Simulation summary

Task: estimate the r2SCAN result for NiRhP6 (space group C2/m).
Answer: electrons per atom (filled shells, Ni 3d) 8.7, band centre from the Fermi level (filled shells, Ni 3d) -3.46 eV, electrons per atom (filled shells, Rh 4d) 8.1, band centre from the Fermi level (filled shells, Rh 4d) -4.12 eV, electrons per atom (filled shells, P 3p) 3.4 and band centre from the Fermi level (filled shells, P 3p) -4.98 eV

Task: estimate the r2SCAN result for Y4Ru2In5 (space group P2/m).
Answer: electrons per atom (filled shells, In 5p) 2.1 and band centre from the Fermi level (filled shells, In 5p) -2.37 eV

Q: What does r2SCAN give for Cs3B6H12S4Br (space group P63mc)?
A: The electrons per atom (filled shells, Br 4p) is 5.8 and the band centre from the valence band top (filled shells, Br 4p) is -0.43 eV.

Task: estimate the r2SCAN+rVV10 result for CsRbZrTe3 (space group C2/c).
Answer: electrons per atom (filled shells, Cs 5p) 6.0, band centre from the valence band top (filled shells, Cs 5p) -8.77 eV, electrons per atom (filled shells, Rb 4p) 6.0, band centre from the valence band top (filled shells, Rb 4p) -11.32 eV, electrons per atom (filled shells, Zr 4d) 2.8 and electrons per atom (filled shells, Te 5s) 1.8

Q: What does r2SCAN give for CuPd2Te4 (space group C2/m)?
A: The electrons per atom (filled shells, Cu 3d) is 9.7, the band centre from the Fermi level (filled shells, Cu 3d) is -3.06 eV, the electrons per atom (filled shells, Pd 4d) is 9.2, the band centre from the Fermi level (filled shells, Pd 4d) is -3.64 eV, the electrons per atom (filled shells, Te 5s) is 1.9 and the band centre from the Fermi level (filled shells, Te 5s) is -11.78 eV.

Q: What does r2SCAN give for La5Sc4Ga4 (space group I4/m)?
A: The electrons per atom (filled shells, Ga 4s) is 1.2, the band centre from the Fermi level (filled shells, Ga 4s) is -5.98 eV, the electrons per atom (filled shells, Ga 4p) is 2.5 and the band centre from the Fermi level (filled shells, Ga 4p) is -1.31 eV.

Q: What does r2SCAN+rVV10 give for RbAg2IrCl8 (space group P-1)?
A: The electrons per atom (filled shells, Rb 4p) is 6.0, the band centre from the Fermi level (filled shells, Rb 4p) is -9.44 eV, the electrons per atom (filled shells, Ag 4d) is 9.7, the band centre from the Fermi level (filled shells, Ag 4d) is -2.78 eV, the electrons per atom (filled shells, Ir 5d) is 7.2 and the band centre from the Fermi level (filled shells, Ir 5d) is -2.99 eV.

Q: What does r2SCAN+rVV10 give for AgSbTe (space group C2/m)?
A: The electrons per atom (filled shells, Ag 4d) is 9.9, the band centre from the Fermi level (filled shells, Ag 4d) is -4.51 eV, the electrons per atom (filled shells, Sb 5s) is 1.8, the band centre from the Fermi level (filled shells, Sb 5s) is -9.17 eV, the electrons per atom (filled shells, Sb 5p) is 3.1 and the band centre from the Fermi level (filled shells, Sb 5p) is -3.20 eV.